Simulation summary

formula; case; method; remark; vertical level above valence band of 4H-SiC (charge +2 to +1) [eV]; relaxation energy after the vertical transition (charge +2 to +1) [eV]; vertical level above valence band of 4H-SiC (charge +1 to +2) [eV]; relaxation energy after the vertical transition (charge +1 to +2) [eV]; mass-weighted displacement ΔQ between the charge states (+2/+1) [amu^½ Å]
near-interface C vacancy, SiO₂ on the polar faces of 4H SiC, model no. 3; SiO₂ on C-face 4H-SiC(0001̄), interface 2, 3.2 Å deep in the 4H-SiC, site with 4 Si neighbours; HSE06 hybrid DFT; "one site in one model; a metastable level; a nearby site is lower; a lower state of another sort isn't counted; this method missed its lab check"; 1.95; 0.60; 0.68; 0.68; 2.2